Relaxed structures from a DFT study of Si on Al's site in Al2O3 (C2/m)

They can include metastable forms, forms that only their symmetry keeps from distorting, and reference structures, such as a clean host or a free molecule. Many lattices were held, and may come from another functional. Learned potentials proposed many of the starting structures, and made any amorphous part.

A supercell with the defect (39 Al, 60 O and 1 Si atoms, charge +1), relaxed in r2SCAN:
100
Lattice="4.5511 -7.275 5.4425 -4.5511 -7.275 -5.4425 2.7066 0 -10.9108" pbc="T T T"
Al -1.18 -7.273 -14.747
O -0.811 -7.251 -13.03
Al -1.088 -8.721 -11.902
Al -1.052 -5.807 -11.888
O 0.745 -8.716 -11.271
O 0.757 -5.815 -11.269
O 0.757 -2.915 -11.269
O 0.752 -11.64 -11.234
O -1.249 -7.256 -10.548
Al 0.599 -10.157 -9.929
Al 0.603 -7.262 -9.909
Al 0.61 -4.365 -9.898
O 2.423 -13.09 -9.579
O 2.423 -10.189 -9.579
O 2.447 -7.268 -9.586
O 2.451 -4.365 -9.584
O 2.447 -1.462 -9.586
Al 3.379 -11.64 -9.308
Al 3.371 -8.732 -9.304
Al -2.529 -7.278 -9.286
Al 3.394 -5.817 -9.3
Al 3.394 -2.913 -9.3
O 0.285 -8.728 -8.777
O 0.284 -5.818 -8.771
O 0.284 -2.912 -8.771
O 0.289 -11.64 -8.671
O 3.766 -11.64 -7.592
O 3.741 -8.754 -7.587
O -2.121 -7.274 -7.581
O 3.793 -5.822 -7.585
O 3.793 -2.909 -7.585
Si 0.687 -11.64 -7.08
Al 0.664 -8.729 -7.071
Al 0.687 -5.822 -7.062
Al 0.687 -2.91 -7.062
O 1.558 -13.007 -6.809
O 1.558 -10.273 -6.809
O 1.621 -7.29 -6.776
O 1.629 -4.366 -6.775
O 1.621 -1.442 -6.776
Al 3.463 -7.285 -6.459
Al 3.499 -10.199 -6.445
Al -2.437 -8.729 -6.448
Al -2.44 -5.819 -6.447
Al 3.463 -4.365 -6.449
O -0.531 -11.64 -5.942
O -0.603 -8.734 -5.811
O 5.296 -7.289 -5.828
O -0.607 -5.82 -5.815
O -0.607 -2.91 -5.815
O 3.307 -11.64 -5.105
O 3.303 -8.75 -5.105
O -2.595 -7.276 -5.084
O 3.321 -5.815 -5.078
O 3.321 -2.916 -5.078
Al 5.154 -8.743 -4.466
Al -0.765 -7.26 -4.453
Al 5.15 -5.849 -4.486
Al -0.765 -4.365 -4.456
Al -0.755 -10.146 -4.434
O 1.083 -13.099 -4.154
O 1.083 -10.181 -4.155
O 1.077 -7.277 -4.133
O 1.076 -4.365 -4.132
O 1.077 -1.452 -4.133
Al 2.017 -11.64 -3.845
Al 2.022 -8.727 -3.843
Al 2.009 -5.821 -3.847
Al 2.009 -2.908 -3.847
O -1.043 -11.64 -3.35
O -1.083 -8.715 -3.309
O 4.837 -7.278 -3.334
O -1.083 -5.816 -3.315
O -1.083 -2.914 -3.315
O 2.418 -11.64 -2.142
O 2.43 -8.73 -2.138
O 2.427 -5.823 -2.144
O 2.427 -2.907 -2.144
Al -0.675 -11.64 -1.617
Al -0.663 -8.721 -1.605
Al 5.216 -7.278 -1.627
Al -0.661 -5.818 -1.613
Al -0.661 -2.913 -1.613
O 0.262 -13.096 -1.328
O 0.262 -10.185 -1.328
O 0.277 -7.27 -1.319
O 0.275 -4.365 -1.325
O 0.277 -1.46 -1.319
Al 2.111 -10.186 -1.004
Al 2.114 -7.276 -1.005
Al 2.104 -4.365 -1.025
O 3.948 -7.27 -0.368
O 1.955 -11.64 0.355
O 1.956 -8.73 0.359
O 1.991 -5.796 0.356
O 1.991 -2.934 0.356
Al 3.786 -8.744 0.99
Al 3.796 -5.859 1.009
O 3.467 -7.291 2.133
Al 3.887 -7.284 3.837

A supercell with the defect (39 Al, 60 O and 1 Si atoms, charge +1), relaxed in HSE06:
100
Lattice="4.5511 -7.275 5.4425 -4.5511 -7.275 -5.4425 2.7066 0 -10.9108" pbc="T T T"
Al -1.182 -7.272 -14.746
O -0.816 -7.25 -13.029
Al -1.09 -8.72 -11.902
Al -1.051 -5.806 -11.888
O 0.744 -8.716 -11.274
O 0.757 -5.815 -11.272
O 0.757 -2.916 -11.271
O 0.752 -11.64 -11.237
O -1.248 -7.255 -10.546
Al 0.599 -10.156 -9.93
Al 0.604 -7.262 -9.908
Al 0.612 -4.365 -9.897
O 2.424 -13.09 -9.581
O 2.424 -10.19 -9.581
O 2.448 -7.268 -9.587
O 2.452 -4.365 -9.584
O 2.448 -1.462 -9.586
Al 3.376 -11.64 -9.307
Al 3.369 -8.733 -9.304
Al -2.531 -7.278 -9.285
Al 3.393 -5.817 -9.299
Al 3.393 -2.913 -9.299
O 0.289 -8.728 -8.778
O 0.289 -5.818 -8.772
O 0.289 -2.912 -8.772
O 0.292 -11.64 -8.671
O 3.762 -11.64 -7.591
O 3.736 -8.756 -7.586
O -2.126 -7.274 -7.58
O 3.788 -5.822 -7.584
O 3.788 -2.908 -7.584
Si 0.687 -11.64 -7.082
Al 0.664 -8.73 -7.072
Al 0.689 -5.822 -7.062
Al 0.689 -2.909 -7.062
O 1.555 -13.005 -6.809
O 1.555 -10.275 -6.809
O 1.619 -7.29 -6.775
O 1.628 -4.365 -6.774
O 1.619 -1.44 -6.775
Al 3.461 -7.286 -6.459
Al 3.5 -10.199 -6.445
Al -2.438 -8.728 -6.448
Al -2.44 -5.819 -6.447
Al 3.462 -4.365 -6.45
O -0.531 -11.64 -5.948
O -0.604 -8.735 -5.813
O 5.295 -7.289 -5.831
O -0.607 -5.82 -5.818
O -0.607 -2.91 -5.818
O 3.308 -11.64 -5.102
O 3.303 -8.75 -5.103
O -2.595 -7.275 -5.081
O 3.322 -5.815 -5.076
O 3.322 -2.915 -5.076
Al 5.155 -8.743 -4.466
Al -0.764 -7.26 -4.453
Al 5.15 -5.85 -4.488
Al -0.763 -4.365 -4.456
Al -0.754 -10.145 -4.433
O 1.084 -13.099 -4.155
O 1.084 -10.181 -4.155
O 1.079 -7.277 -4.134
O 1.077 -4.365 -4.133
O 1.079 -1.452 -4.134
Al 2.014 -11.64 -3.845
Al 2.02 -8.727 -3.842
Al 2.008 -5.821 -3.847
Al 2.007 -2.908 -3.847
O -1.038 -11.64 -3.351
O -1.079 -8.714 -3.31
O 4.841 -7.278 -3.335
O -1.077 -5.816 -3.315
O -1.077 -2.914 -3.315
O 2.413 -11.64 -2.142
O 2.425 -8.731 -2.137
O 2.421 -5.824 -2.143
O 2.421 -2.906 -2.143
Al -0.672 -11.64 -1.618
Al -0.661 -8.721 -1.605
Al 5.216 -7.276 -1.628
Al -0.658 -5.818 -1.613
Al -0.658 -2.912 -1.613
O 0.261 -13.096 -1.327
O 0.261 -10.185 -1.327
O 0.276 -7.27 -1.317
O 0.275 -4.365 -1.323
O 0.276 -1.46 -1.317
Al 2.111 -10.187 -1.004
Al 2.114 -7.277 -1.005
Al 2.103 -4.365 -1.026
O 3.947 -7.27 -0.37
O 1.955 -11.64 0.358
O 1.957 -8.73 0.362
O 1.992 -5.796 0.359
O 1.992 -2.934 0.359
Al 3.787 -8.745 0.99
Al 3.797 -5.86 1.009
O 3.472 -7.291 2.133
Al 3.889 -7.284 3.837

A supercell with the defect (39 Al, 60 O and 1 Si atoms, charge +1), relaxed in PBEsol:
100
Lattice="4.5511 -7.275 5.4425 -4.5511 -7.275 -5.4425 2.7066 0 -10.9108" pbc="T T T"
Al -1.175 -7.273 -14.746
O -0.794 -7.252 -13.027
Al -1.086 -8.722 -11.901
Al -1.053 -5.807 -11.888
O 0.747 -8.716 -11.264
O 0.758 -5.814 -11.262
O 0.758 -2.916 -11.262
O 0.754 -11.64 -11.225
O -1.25 -7.257 -10.556
Al 0.598 -10.158 -9.929
Al 0.601 -7.262 -9.91
Al 0.608 -4.365 -9.899
O 2.421 -13.091 -9.576
O 2.421 -10.189 -9.576
O 2.443 -7.267 -9.584
O 2.447 -4.365 -9.581
O 2.443 -1.463 -9.584
Al 3.384 -11.64 -9.306
Al 3.376 -8.731 -9.303
Al -2.524 -7.278 -9.283
Al 3.4 -5.816 -9.297
Al 3.4 -2.914 -9.298
O 0.268 -8.728 -8.78
O 0.264 -5.818 -8.774
O 0.264 -2.912 -8.774
O 0.275 -11.64 -8.676
O 3.782 -11.64 -7.59
O 3.757 -8.753 -7.584
O -2.1 -7.275 -7.578
O 3.813 -5.821 -7.581
O 3.813 -2.909 -7.582
Si 0.684 -11.64 -7.08
Al 0.659 -8.727 -7.073
Al 0.682 -5.821 -7.065
Al 0.681 -2.91 -7.064
O 1.564 -13.01 -6.809
O 1.564 -10.271 -6.81
O 1.624 -7.288 -6.778
O 1.632 -4.365 -6.778
O 1.624 -1.443 -6.778
Al 3.465 -7.284 -6.458
Al 3.499 -10.198 -6.445
Al -2.435 -8.729 -6.447
Al -2.438 -5.819 -6.447
Al 3.464 -4.365 -6.449
O -0.53 -11.64 -5.927
O -0.601 -8.734 -5.803
O 5.298 -7.29 -5.821
O -0.605 -5.82 -5.807
O -0.606 -2.91 -5.807
O 3.305 -11.64 -5.112
O 3.301 -8.749 -5.112
O -2.597 -7.276 -5.093
O 3.32 -5.814 -5.085
O 3.32 -2.916 -5.085
Al 5.152 -8.743 -4.467
Al -0.767 -7.261 -4.453
Al 5.149 -5.848 -4.486
Al -0.767 -4.365 -4.457
Al -0.756 -10.149 -4.436
O 1.081 -13.099 -4.151
O 1.081 -10.181 -4.151
O 1.073 -7.278 -4.13
O 1.071 -4.365 -4.129
O 1.073 -1.452 -4.13
Al 2.023 -11.64 -3.842
Al 2.027 -8.727 -3.84
Al 2.012 -5.822 -3.846
Al 2.012 -2.908 -3.845
O -1.061 -11.64 -3.353
O -1.104 -8.715 -3.313
O 4.819 -7.278 -3.337
O -1.104 -5.816 -3.318
O -1.104 -2.914 -3.318
O 2.439 -11.64 -2.138
O 2.45 -8.73 -2.135
O 2.448 -5.823 -2.142
O 2.448 -2.907 -2.142
Al -0.682 -11.64 -1.619
Al -0.668 -8.722 -1.608
Al 5.211 -7.278 -1.629
Al -0.666 -5.818 -1.616
Al -0.666 -2.912 -1.616
O 0.266 -13.095 -1.331
O 0.266 -10.185 -1.331
O 0.281 -7.27 -1.323
O 0.278 -4.365 -1.329
O 0.281 -1.461 -1.323
Al 2.113 -10.186 -1.003
Al 2.116 -7.276 -1.004
Al 2.105 -4.365 -1.025
O 3.95 -7.271 -0.36
O 1.953 -11.64 0.346
O 1.989 -5.796 0.347
O 1.989 -2.934 0.347
O 1.954 -8.729 0.35
Al 3.784 -8.744 0.99
Al 3.795 -5.857 1.007
O 3.447 -7.29 2.131
Al 3.883 -7.284 3.835

A supercell with the defect (39 Al, 60 O and 1 Si atoms, charge +1), relaxed in RPBE:
100
Lattice="4.5511 -7.275 5.4425 -4.5511 -7.275 -5.4425 2.7066 0 -10.9108" pbc="T T T"
Al -1.174 -7.274 -14.746
O -0.778 -7.252 -13.033
Al -1.082 -8.722 -11.906
Al -1.047 -5.807 -11.893
O 0.751 -8.716 -11.263
O 0.763 -5.815 -11.26
O 0.763 -2.915 -11.26
O 0.758 -11.64 -11.225
O -1.255 -7.256 -10.557
Al 0.594 -10.157 -9.925
Al 0.597 -7.262 -9.905
Al 0.604 -4.365 -9.894
O 2.419 -13.091 -9.572
O 2.419 -10.189 -9.572
O 2.441 -7.266 -9.579
O 2.445 -4.365 -9.576
O 2.441 -1.464 -9.579
Al 3.383 -11.64 -9.306
Al 3.376 -8.731 -9.303
Al -2.524 -7.277 -9.283
Al 3.4 -5.816 -9.298
Al 3.4 -2.914 -9.298
O 0.252 -8.728 -8.775
O 0.249 -5.818 -8.769
O 0.249 -2.912 -8.769
O 0.261 -11.64 -8.671
O 3.799 -11.64 -7.595
O 3.773 -8.753 -7.59
O -2.085 -7.275 -7.584
O 3.828 -5.82 -7.587
O 3.828 -2.91 -7.587
Si 0.685 -11.64 -7.08
Al 0.659 -8.727 -7.072
Al 0.682 -5.821 -7.064
Al 0.681 -2.91 -7.064
O 1.567 -13.01 -6.813
O 1.567 -10.27 -6.813
O 1.627 -7.289 -6.783
O 1.634 -4.365 -6.783
O 1.627 -1.442 -6.783
Al -2.431 -8.729 -6.452
Al 3.469 -7.283 -6.463
Al -2.434 -5.819 -6.452
Al 3.469 -4.365 -6.454
Al 3.504 -10.198 -6.449
O -0.525 -11.64 -5.925
O -0.597 -8.734 -5.801
O 5.302 -7.29 -5.82
O -0.6 -5.82 -5.806
O -0.601 -2.91 -5.806
O 3.301 -11.64 -5.113
O 3.296 -8.749 -5.114
O -2.602 -7.276 -5.095
O 3.316 -5.814 -5.086
O 3.316 -2.916 -5.086
Al 5.147 -8.743 -4.462
Al 5.145 -5.849 -4.482
Al -0.772 -4.365 -4.452
Al -0.761 -10.149 -4.43
Al -0.772 -7.261 -4.449
O 1.078 -13.098 -4.145
O 1.077 -10.182 -4.144
O 1.07 -7.279 -4.125
O 1.068 -4.365 -4.124
O 1.07 -1.451 -4.125
Al 2.023 -11.64 -3.842
Al 2.027 -8.727 -3.84
Al 2.012 -5.822 -3.846
Al 2.012 -2.908 -3.846
O -1.077 -11.64 -3.348
O -1.12 -8.715 -3.307
O 4.804 -7.278 -3.332
O -1.119 -5.816 -3.313
O -1.12 -2.914 -3.313
O 2.455 -11.64 -2.143
O 2.466 -8.73 -2.14
O 2.461 -5.823 -2.148
O 2.462 -2.907 -2.148
Al -0.682 -11.64 -1.619
Al -0.668 -8.722 -1.608
Al 5.21 -7.279 -1.629
Al -0.666 -5.818 -1.615
Al -0.666 -2.912 -1.616
O 0.268 -13.095 -1.337
O 0.268 -10.185 -1.337
O 0.283 -7.27 -1.328
O 0.28 -4.365 -1.333
O 0.283 -1.46 -1.328
Al 2.117 -10.186 -1.008
Al 2.12 -7.276 -1.009
Al 2.109 -4.365 -1.031
O 3.954 -7.271 -0.358
O 1.948 -11.64 0.345
O 1.949 -8.729 0.348
O 1.984 -5.796 0.346
O 1.985 -2.934 0.346
Al 3.779 -8.744 0.994
Al 3.79 -5.857 1.012
O 3.431 -7.29 2.136
Al 3.883 -7.284 3.835
